PBEsol predicts that potassium hexabromoselenate [Fm3̄m, #225] (+1% equibiaxial strain in (001), other strain components zero) (remark: doubtful) has a hole mass (harmonic mean over directions) of 0.982 m_e.

PBE gives cadmium fluoride [P3₁21, #152] a hole mass (harmonic mean over directions) of 1.765 m_e.

PBEsol gives Mg₄HfN₄ [P4̄3m, #215] a hole mass (harmonic mean over directions) of 1.215 m_e.

r2SCAN gives hafnium titanate [Pc, #7] (same cell size and shape as HfZrO₄) a hole mass (harmonic mean over directions) of 2.047 m_e.

PBE gives Ga5AlP6 [Pm] a hole mass (harmonic mean over directions) of 0.222 m_e.

LDA predicts that Cd4HgS5 [Imm2] (+1% biaxial strain in the (001) plane) has a hole mass (harmonic mean over directions) of 0.160 m_e, an energy relative to the unstrained cell of 0.740 meV/atom and a mean in-plane stress, positive in tension of 0.481 GPa.

PBE predicts that Sc₃In₂AlN₆ [C2/m, #12] ((001) in-plane biaxial strain of +3%) has a hole mass (harmonic mean over directions) of 0.600 m_e, an energy relative to the unstrained cell of 24.30 meV/atom and a mean in-plane stress, positive in tension of 10.94 GPa.

SCAN predicts that InGaS₃ [R3c, #161] has a hole mass (harmonic mean over directions) of 0.652 m_e.

PBEsol gives SnGeSi2O8 [P3m1] (remark: doubtful) a hole mass (harmonic mean over directions) of 2.384 m_e.

GLLB-SC gives AlPO4 [I-4] (+1.2% uniaxial strain along [110]) a hole mass (harmonic mean over directions) of 4.474 m_e.

PBE predicts that ScSi₂VO₈ [I4̄m2, #119] has a hole mass (harmonic mean over directions) of 2.283 m_e.

BLYP predicts that YZnGaO4 [R3m] (+0.8% biaxial strain in the (10-10) plane) (remark: doubtful) has a hole mass (harmonic mean over directions) of 1.701 m_e.

PBEsol predicts that La₃NbO₇ [Cmcm, #63] (+1.2% uniaxial deformation along [100]) has a hole mass (harmonic mean over directions) of 2.053 m_e.

PW91 predicts that KTlCl₂ [P3̄m1, #164] (same cell size and shape as KTlBr₂) (remark: doubtful) has a hole mass (harmonic mean over directions) of 1.652 m_e.

GLLB-SC predicts that In₂AlP₃ [I4̄m2, #119] (same cell size and shape as In₂AlAs₃) has a hole mass (harmonic mean over directions) of 0.190 m_e.

r2SCAN gives Si₂GeO₆ [C222, #21] (remark: doubtful) a hole mass (harmonic mean over directions) of 3.001 m_e.

LDA predicts that Ga₄Al₃P₇ [R3m, #160] has a hole mass (harmonic mean over directions) of 0.264 m_e.

PBEsol predicts that NaLiSe₂ [P6₃/mmc, #194] (same cell size and shape as NaLiS₂) has a hole mass (harmonic mean over directions) of 0.526 m_e.

AM05 predicts that KS [P-62m] has a hole mass (harmonic mean over directions) of 1.800 m_e.

r2SCAN predicts that a sheet of W2Se3S has a hole mass (harmonic mean over directions) of 0.421 m_e.

LDA gives La₂ScAlO₆ [R3̄, #148] (remark: doubtful) a hole mass (harmonic mean over directions) of 1.011 m_e.

WC gives Y₂InGaO₆ [R3, #146] (at a pressure of 16 GPa) (remark: doubtful) a hole mass (harmonic mean over directions) of 2.286 m_e.

LDA gives Al₄P₃As [I4̄2m, #121] (+1% equibiaxial strain in (001), other strain components zero) a hole mass (harmonic mean over directions) of 0.343 m_e, an energy relative to the unstrained cell of 2.407 meV/atom and a mean in-plane stress, positive in tension of 1.839 GPa.

PBEsol predicts that Al₇P₄As₃ [Cm, #8] has a hole mass (harmonic mean over directions) of 0.304 m_e.

r2SCAN predicts that Li2PbTa2O7 [I4/mmm] has a hole mass (harmonic mean over directions) of 0.987 m_e.

r2SCAN predicts that MgCd₄ZnS₆ [P3m1, #156] ((101̄0) in-plane biaxial strain of -2.4%) has a hole mass (harmonic mean over directions) of 0.545 m_e, an energy relative to the unstrained cell of 7.968 meV/atom and a mean in-plane stress, positive in tension of -2.103 GPa.

PBE predicts that 3C-silicon carbide [F4̄3m, #216] has a hole mass (harmonic mean over directions) of 0.492 m_e. When it is measured, the hole mass is 0.45 m_e (3C).

PW91 predicts that aluminum vanadate [I4̄m2, #119] (+1% equibiaxial strain in (100), other strain components zero) has a hole mass (harmonic mean over directions) of 2.015 m_e, an energy relative to the unstrained cell of 2.519 meV/atom and a mean in-plane stress, positive in tension of 3.774 GPa.

PBEsol gives Ba₂ScNbO₆ [P4/mmm, #123] (+2% uniaxial deformation along [110]) (remark: doubtful) a hole mass (harmonic mean over directions) of 1.627 m_e.

r²SCAN+D3(BJ) gives Sn₂SSe₃ [P3̄m1, #164] (at a pressure of 0.5 GPa) a hole mass (harmonic mean over directions) of 0.629 m_e.

PBE gives SnSi3C4 [P-43m] (+0.8% uniaxial strain along [111]) a hole mass (harmonic mean over directions) of 0.613 m_e, an energy relative to the unstrained cell of 0.970 meV/atom and a uniaxial stress, positive in tension of 3.279 GPa.

PBEsol gives KLiNb₂O₆ [R32, #155] (at a pressure of 16 GPa) a hole mass (harmonic mean over directions) of 1.539 m_e.